DFT results

Ta5NbC2N4 [Imm2] / PBEsol / electronic density of states near the Fermi level (within about 0.4 eV) 0.234 states/eV per atom
half-Heusler HfNiSi / MACE-MPA-0 (machine-learned potential) / volume 16.0 Å^3/atom